Computed values

crystal & space group & system & functional & remark & WF [eV] \\
\hline
SrAgZnSi2 & I-4m2 & (100) surface, 6.4 Å film & DFT-HSE06 & - & 3.8 \\
tetragonal LaPdAuGe$_{2}$ & P4/nmm, #129 & (100)-oriented surface, 8.8 Å thin film & r²SCAN+SOC & - & 4.1 \\
RhTeBr & - & neutral Te-site vacancy in a sheet, 36 atoms per supercell & DFT-PBEsol & doubtful & 5.6 \\
monoclinic SnSeTe & C2/m, #12 & (110)-oriented surface, 15.1 Å thin film & TM & - & 4.7 \\
monoclinic Pd$_{4}$Cu$_{3}$In$_{2}$ & C2/m, #12 & (001)-oriented surface, 15.9 Å thin film & DFT-r2SCAN & - & 4.4 \\
VCr & Imma & (110) surface, 4.7 Å film & DFT (LDA) & - & 3.9 \\
V$_{4}$Mo & - & (0001)-oriented film, thickness ≈ 9 Å, indexed as {111} in the underlying cubic cell, Ti substituted for the outermost V & r²SCAN+SOC & doubtful & 3.1 \\
tetragonal TaMo & P4mm, #99 & (110)-oriented surface, 9.0 Å thin film & DFT-r2SCAN & - & 4.6 \\